DFT results

Ta2Os (P-3m1) by MACE-MPA-0 (machine-learned potential) => volume 16.7 Å³ per atom
Mo2Al2C (P63/mmc) by PET-OMAD-S (machine-learned potential) => lowest optical phonon at the zone centre (negative if imaginary) -87.49 cm⁻¹
TiIrGa (P6_3/mmc) by r²SCAN => density 11.65 g/cm³, mean distance to the nearest neighbour 2.572 Å, lattice constant a 4.376 Å, lattice constant c 5.327 Å, mean distance from the Ir site to its 11 nearest neighbours 2.731 Å
La2Er2In2O (I4/mmm) by SevenNet-l3i5 (machine-learned potential) => elastic constant C44 8.91 GPa, Poisson's ratio (Hill average) 0.382, longitudinal speed of sound in a polycrystal 3.393 km/s, transverse speed of sound in a polycrystal 1.485 km/s, elastic Debye temperature 166.4 K
YCrO3 (Pnma) by WC (remark: not the ground state) => net magnetic moment 0.60 μB per atom
AgAuIn2S4 (P222_1) by r²SCAN (remark: doubtful: it includes the strain energy of another functional's geometry) => formation energy -0.49 eV per atom
MgLa4Ag2Zn (R-3m), uniaxial strain ∥ [0001]: +0.5% by PET-OMat-S (machine-learned potential) => volume 28.6 Å³ per atom
LiGeBiSe3 (P3m1), P3m1 order with 50% unlike pairs by GGA-PBEsol => formation energy -0.55 eV per atom